formula, case, functional, remark, result
Si42C10O64 model of amorphous silicon oxycarbide containing 9 at.% carbon and no hydrogen, "reaction Si-C + H2 → Si-H + H-C of one molecule with one Si-C bond, at one 1.89 Å bond picked as typical, with the attacked Si bonded to 2 O and 2 C, and the leaving C to 4 Si at angles of 84°, 103° and 112° to the bond, at the transition state", r2SCAN+rVV10, the glass is a bond-switching model; other bonds change too, imaginary wavenumber with the rest of the glass held still 1183 cm-1; distance from the attacked Si to the leaving C 2.35 Å; distance from the attacked Si to the molecule's attacking H 1.61 Å; distance from the molecule's attacking H to the transferred H 1.07 Å; distance from the leaving C to the transferred H 1.36 Å
gaseous AlF3(OMe2), name: (dimethyl ether)trifluoroaluminium, binary-encounter-Bethe (BEB) theory on Hartree-Fock orbitals with an ωB97M-V threshold, not checked against measurements, "electron-impact ionization rate coefficient (Maxwellian electrons, kT = 2 eV) 3.5e-17 m³/s; electron-impact ionization rate coefficient (Maxwellian electrons, kT = 3 eV) 5.4e-16 m³/s; electron-impact ionization rate coefficient (Maxwellian electrons, kT = 5 eV) 6e-15 m³/s; electron-impact ionization rate coefficient (Maxwellian electrons, kT = 10 eV) 4.8e-14 m³/s"
bare hexagonal La2O3(0001), "O atom (in ClMoO2; bonded to Mo, and to La of the surface; one of 2 alike) of the adsorbed product of the step MoO2Cl2 → MoO2Cl* + Cl*, coverage 0.83 per nm²", r2SCAN on r2SCAN+rVV10 geometries, "the product may have lower forms; a little less sure, as it converged slowly", "Bader charge of O (with the core hole, counting its charge) -0.65 e; adsorbate's gain of Bader electrons with the core hole (which overstates the charge transfer) 0.36"
"CuCl + N2H4 → Cu(NH2)2Cl (gas phase, oxidative addition)", -, PBE0-D3(BJ)//ωB97X-D3(BJ), the same calculation in ωB97M-V missed its lab check on activation energies; spin-contaminated, "activation enthalpy at 298 K (from separated reactants, singlet path) -3.3 kJ/mol"